| Formula | Symmetry | System | Theory | Remark | Result |
|---|---|---|---|---|---|
| MgWRu2 | Fm-3m | (100) surface, ending in 2 Ru over MgW and, on the other side, ending in MgW over 2 Ru | r2SCAN | - | mean surface excess energy per unit area 3.08 J/m2; azimuthally averaged mean surface stress (tensile > 0) 2.5 N/m |
| Th-Au compound ThAu₂ | P6/mmm, #191 | (101̄0) slab, Th termination above Au | r2SCAN | - | E_vac − E_F 2.7 eV |
| ordered Hf₀.₅Zr₀.₅O₂ | P2₁, #4 | Hf vacancy | r²SCAN with HSE06 band edges | further charges may be stable | zero-phonon line for electron capture in charge state -3 3.86 eV; relaxation energy for electron capture in charge state -3 1.51 eV; ⟨ħω⟩ (e⁻ capture, initial q = -3) 55 meV; lower bound on the HR factor for electron capture at charge -3 27.2; classical energy barrier to non-radiative electron capture by the defect in charge state -3 0.91 eV; luminescence peak if a centre of charge -3 captures an electron radiatively 2.35 eV |
| Li₃BN₂ | P2₁/c, #14 | Si-on-B substitution | r²SCAN with HSE06 band edges | - | zero-phonon transition energy for hole capture by the q = -1 defect 2.67 eV; relaxation energy for hole capture in charge state -1 0.80 eV; mean energy of the phonons coupled to hole capture by a centre of charge -1 81 meV; classical activation barrier to radiationless hole capture at a centre of charge -1 1.10 eV; emission maximum assuming radiative hole capture by a center of charge -1 1.88 eV; photoluminescence linewidth at 300 K for recombination of a valence-band hole with the defect in charge state -1 0.63 eV |
| wolframite-type ScTaO₄ | - | Sc on the Ta site | r²SCAN with HSE06 band edges | further charges may be stable | PL FWHM (300 K, electron capture, initial charge -1) 0.68 eV |
| MgSnSb₂ (magnesium tin antimonide) | I4̄2d, #122 | Sn on the Sb site | r²SCAN+rVV10 with HSE06 band edges | - | number of unpaired spins in charge state 0 1; number of unpaired spins in charge state -1 0.00 |
| Pb(OH)Cl | C2/m, #12 | C-on-O substitution | HSE06 | further charges may be stable | ε(4+/3+) − E_v 1.10 eV; E_c − ε(4+/3+) 2.69 eV; ε(3+/2+) − E_v 1.26 eV; E_c − ε(3+/2+) 2.52 eV; ε(2+/+) − E_v 1.65 eV; E_c − ε(2+/+) 2.13 eV |
| ScPtSi (scandium platinum silicide) | Pnma, #62 | (100) slab, a half layer of Sc termination above PtSi | r2SCAN | - | E_vac − E_F 2.8 eV |